Computed values

With transition-state theory on optB88-vdW//r2SCAN+rVV10, we obtain for the reaction [C6H5S]* + MoO2Cl2 → Cl* + [C6H5S]MoO2Cl at a full inhibitor layer of benzenethiol (bound by PhSH + NH2* → C6H5S* + NH3; 3.4 per nm²), less one molecule per cell, on amorphous Si$_{3}$N$_{4}$ with 4.3 NH$_{2}$ and 4.3 NH per 100 Å² of surface (1.16 nm² periodic slab, gas held at 10 Pa) (remark: not checked against measurements; its edge-sharing tetrahedra may be unusually reactive; one patch of a glass that a learned potential made; the slab has a lower form; with estimated vibrations) a log10 of the rate constant from the adsorbed state in s⁻¹ at 400 °C of -2.4.
Calculations on the reaction O-H* + RuO4 → O-RuO3(OH)* at a full inhibitor layer of acetic acid (bound by AcOH + OH* → C2H3O2* + H2O; 3.4 per nm²) on a-SiO$_{2}$ with a surface OH coverage of 4.1 per nm² (1.45 nm² periodic slab, gas held at 10 Pa) with transition-state theory on optB88-vdW//r2SCAN+rVV10 (remark: not checked against measurements; one patch of a glass that a learned potential made; the slab has a lower form; with estimated vibrations) yield a log10 of the rate constant from the adsorbed state in s⁻¹ at 250 °C of -4.9.